DFT results

Y5In2Ga2 (Cmce) by r2SCAN → electric field gradient (EFG) Vzz at indium nuclei 14.8 ×10²¹ V/m², asymmetry parameter of the electric field gradient at In 0.13, size of the In NMR quadrupolar coupling CQ 276 MHz, highest nuclear quadrupole resonance frequency of indium 45.9 MHz, electric field gradient (EFG) Vzz at gallium nuclei 3.21 ×10²¹ V/m², asymmetry parameter of the electric field gradient at Ga 0.79
YSi4B18C (C2/m) by r2SCAN → electric field gradient (EFG) Vzz at yttrium nuclei 5.92 ×10²¹ V/m², asymmetry parameter of the electric field gradient at Y 0.41, electric field gradient (EFG) Vzz at carbon nuclei 1.60 ×10²¹ V/m², asymmetry parameter of the electric field gradient at C 0.02
MgRu2Al10 (Cmcm, no. 63) by r2SCAN → electric field gradient (EFG) Vzz at magnesium nuclei -0.52 ×10²¹ V/m², asymmetry parameter of the electric field gradient at Mg 0.47, size of the Mg NMR quadrupolar coupling CQ 2.49 MHz, highest nuclear quadrupole resonance frequency of magnesium 0.719 MHz, electric field gradient (EFG) Vzz at ruthenium nuclei 2.09 ×10²¹ V/m², asymmetry parameter of the electric field gradient at Ru 0.65
TlCuOsO5 (C2/c, no. 15) by r²SCAN+U → electric field gradient (EFG) Vzz at thallium nuclei 12.7 ×10²¹ V/m², asymmetry parameter of the electric field gradient at Tl 0.81, electric field gradient (EFG) Vzz at copper nuclei -7.65 ×10²¹ V/m², asymmetry parameter of the electric field gradient at Cu 0.10, size of the Cu NMR quadrupolar coupling CQ 40.7 MHz, highest nuclear quadrupole resonance frequency of copper 20.4 MHz